DFT results

interstitial C near the interface between nitrided SiO₂ and the (112̄0) face of 4H-SiC, 2.3 Å into the 4H-SiC from interface 2, bonded to 1 C + 1 N + 1 Si at charge +2, bonded to 4 Si at charge -1 / DFT-r2SCAN (remark: one site in one model; the defect moves or rebonds away from this site; its depth differs with its charge; the same calculation in HSE06 missed its lab check) / thermodynamic transition level ε(0/-1) relative to the 4H-SiC valence band maximum: 2.53 eV